Calculated properties

| Crystal | Space group | Functional | Remark | Calculated lowest direct bandgap [eV] |
|---|---|---|---|---|
| TmYb₂B₂O₆ | C2/m | hybrid DFT (HSE06) | 4f levels left out | 1.20 |
| RbK2VSe4 | I-42m | r²SCAN+rVV10 | - | 1.30 |